Calculated properties

At the PBEsol level, a (001) slab of orthorhombic ZrGaH$_3$ (space group Cmcm) (film thickness 10.9 Å) shows a vacuum work function of 4.41 eV.
According to LDA, the (110) surface of β-brass (CuZn) (space group Pm-3m) (8.4 Å film) has a vacuum work function of 4.85 eV.
According to PBE, a (100) slab of tetragonal WGeSi (space group I4mm) (film thickness 8.2 Å) has a vacuum work function of 4.83 eV.
In the lab, Yb (Fm-3m) shows a work function of 2.6 eV. According to r2SCAN, a (001) slab of face-centered cubic Yb (film thickness 5.4 Å) (remark: doubtful) has a vacuum work function of 2.41 eV.
According to PBE, a (010) slab of orthorhombic ordered Ta$_{0.75}$Nb$_{0.25}$ (space group Cmmm) (film thickness 9.4 Å) has a vacuum work function of 4.72 eV.
According to PBEsol, a (010) slab of monoclinic CuIn$_2$ (space group C2/m) (film thickness 3.5 Å) has a vacuum work function of 3.99 eV.
According to PBEsol, a (100) slab of orthorhombic IrAgSi$_2$ (space group Pmn2$_1$) (film thickness 5.4 Å) has a vacuum work function of 4.46 eV.
At the PBE level, a (001) slab of tetragonal Hf$_2$TiCN$_2$ (space group I4/mmm) (film thickness 6.9 Å) shows a vacuum work function of 2.33 eV.
According to r2SCAN, a (001) slab of tetragonal TaSTe (space group I$\bar{4}$m2) (film thickness 5.2 Å) has a vacuum work function of 4.84 eV.
According to PBE, a (100) slab of orthorhombic Cu$_2$MnSn (space group Ama2) (film thickness 6.4 Å) (remark: not the ground state) has a vacuum work function of 4.24 eV.
According to PBE, a (11$\bar{2}$0) slab of TaN (~7 Å thick, outermost Ta replaced by Nb) has a vacuum work function of 4.00 eV.
According to PBEsol, a (0001) slab of trigonal LiAg$_2$ (space group P$\bar{3}$m1) (film thickness 6.9 Å) has a vacuum work function of 4.20 eV.
At the PBEsol level, the (11-20) surface of TaMoCN (space group P-6m2) (5.4 Å film) shows a vacuum work function of 4.03 eV.
According to PBE+D4, a (110) slab of cubic CuSe (space group F$\bar{4}$3m) (film thickness 3.8 Å) has a vacuum work function of 5.80 eV.
According to r2SCAN, a (010) slab of orthorhombic PdNiGe$_2$ (space group Pmc2$_1$) (film thickness 17.8 Å) has a vacuum work function of 4.29 eV.
According to PBE+D3(BJ), a sheet of HfSeTe (space group P3m1) (4 layers) (remark: doubtful) has a vacuum work function of 4.75 eV.